Simulation summary

At the r2SCAN+rVV10 level, Ga (R-3m) shows an enthalpy of formation of 0.09 eV per atom. At the hybrid DFT (HSE06) level, RbCO2Cl (C2/m) shows an enthalpy of formation of -1.59 eV per atom. At the DFT (r2SCAN) level, InKCs2Cl6 (C2/m) shows an enthalpy of formation of -2.00 eV per atom. According to DFT (r2SCAN), NaGaTe2 (R3m) has an enthalpy of formation of -0.54 eV per atom. According to DFT (r2SCAN), CuBaSi2As3 (P-62m) has an enthalpy of formation of -0.39 eV per atom. According to DFT (r2SCAN), Ca4Si3O11H2 (Ama2) has an enthalpy of formation of -2.96 eV per atom. At the DFT (r2SCAN) level, Cu3Ru2Ho5 (R-3m) shows an enthalpy of formation of -0.36 eV per atom. According to DFT (PBEsol), Ni3InPbS2 (R-3m) has an enthalpy of formation of -0.40 eV per atom. At the DFT (r2SCAN) level, Fe2Sc2Ge2C (C2/m) shows an enthalpy of formation of -0.53 eV per atom. At the DFT (r2SCAN) level, IrCaH6 (R3m) shows an enthalpy of formation of -0.19 eV per atom. At the rev-vdW-DF2 level, α-ZnCl2 shows an enthalpy of formation of -1.28 eV per atom. Measurements on it find a formation enthalpy of -415.3 kJ/mol (α, 298 K). According to DFT (r2SCAN), LuCsS2 (R-3m) has an enthalpy of formation of -2.08 eV per atom. At the optB86b-vdW level, AuSiP (P-6m2) shows an enthalpy of formation of -0.16 eV per atom. At the DFT (r2SCAN) level, NiLaH3 (Cmcm) shows an enthalpy of formation of -0.50 eV per atom. According to DFT (r2SCAN), ZrBa3Sb2O9 (P3m1) has an enthalpy of formation of -2.66 eV per atom. At the DFT (r2SCAN) level, IrCo3N (Pm-3m) shows an enthalpy of formation of 0.15 eV per atom.